According to r2SCAN, orthorhombic Sr₂NdCu₂GaO₇ [No. 46] has a hole effective mass along b of 0.34 mₑ and a c-axis hole mass mh,c of 0.51 mₑ.

At the r²SCAN+rVV10 level, Ba2MnZrS5 [Cmc21] shows a c-axis hole mass mh,c of 3.6 mₑ, a hole effective mass along b of 8.2 mₑ and an effective hole mass parallel to a of 14 mₑ.

According to r²SCAN+U+rVV10, monoclinic C₄H₁₂N₂O₆V₂ [No. 14] has a hole effective mass along b of 11 mₑ, a mh* at 19° from [101] of 18 mₑ and a mh* at 14° from [101̄] of 32 mₑ.

At the r²SCAN+rVV10 level, Ag2Bi2Al2S3Cl8 [P-62c] shows an in-plane (ab) hole effective mass of 0.43 mₑ.

At the r2SCAN level, tetragonal LiMg₆ScO₈ [No. 123] shows an in-plane (ab) hole effective mass of 2.5 mₑ and a c-axis hole mass mh,c of 1.7 mₑ.

According to r2SCAN, monoclinic ScGeF₇ [No. 11] has a hole effective mass along b of 2.7 mₑ, a hole effective mass at 4° from the normal to the bc plane of 8.9 mₑ and a mh* (4° from c) of 23 mₑ.

According to r²SCAN+rVV10, RbPrHgTe3 [Cmcm] has an effective hole mass parallel to a of 0.19 mₑ, a hole effective mass along b of 1.4 mₑ and a c-axis hole mass mh,c of 1.5 mₑ.

According to r²SCAN+U+rVV10, rhombohedral Tl₂MnGeCl₆ [No. 148] has an in-plane (ab) hole effective mass of 1.2 mₑ and a c-axis hole mass mh,c of 1.1 mₑ.

At the r²SCAN+rVV10 level, triclinic (C₂H₆OS)(CH₂Cl₂) [No. 2] shows a mh* at 20° from [11̄0] of 6.8 mₑ, a mh* (16° from c) of 13 mₑ and a mh* at 5° from [110] of 22 mₑ.

At the r²SCAN+U level, Mo2P4O15 [P21/c] shows a c-axis hole mass mh,c of 16 mₑ.

According to r²SCAN+U+rVV10, triclinic TlIn₂TiI₆ [No. 1] has a mh* at 6° from [101̄] of 2.1 mₑ, a mh* (7° from b*) of 3.2 mₑ and a mh* at 7° from [101] of 7.0 mₑ.

According to r2SCAN, tetragonal Ag₃PO₄ [No. 121] has an in-plane (ab) hole effective mass of 1.3 mₑ and a c-axis hole mass mh,c of 4.5 mₑ.